DFT results

We ran PBEsol+DMFT on manganese(II) oxide (space group Cm) (P = 4 GPa) and found that its largest lasting moment of a d shell in the paramagnet is 4.795 μB and its largest instantaneous moment of a d shell is 4.816 μB.